Computed values

ZrO₂ [Pca2₁, no. 29], Nb_Zr
functional: r2SCAN with HSE06 band edges
transition level below conduction band (0/-1): 1.25 eV

HoMoB4 [Pbam], Mo vacancy
functional: r2SCAN with HSE06 band edges
remark: further charges may be stable
unpaired electrons (charge -1): 1
unpaired electrons (charge -2): 0.00

NiPt3Se8 [R-3m]
functional: r2SCAN+rVV10
computed band gap with spin-orbit coupling: 0.00 eV

Ca₆GaN₅ [P6₃/mcm, no. 193], V_Ga, in the growth that favours it most
functional: r2SCAN with HSE06 band edges
formation energy with Fermi level in mid gap: 1.65 eV

Zn₃P₂S₈ [P4̄n2, no. 118], V_Zn, site 2a at 0 0 0, in the growth that favours it most
functional: r2SCAN with HSE06 band edges
remark: further charges may be stable
formation energy with Fermi level at valence band top (charge 0): 1.88 eV
formation energy with Fermi level at valence band top (charge -1): 2.39 eV
formation energy with Fermi level at valence band top (charge -2): 3.45 eV

Hf₂Mn₃Fe [R3̄m, no. 166], V_Mn⁰, Mn-rich
functional: r²SCAN
unrelaxed formation energy: 2.59 eV
change of net moment: 0.9 μB

Eu₃As₂S₈(0001) surface [R3̄c, no. 167], As termination above 3 S, from the bulk band edges
functional: r2SCAN+rVV10
electron affinity: 5.14 eV

MnSn₂(100) surface [I4/mcm, no. 140], Mn termination above Sn
functional: r²SCAN
work function: 3.89 eV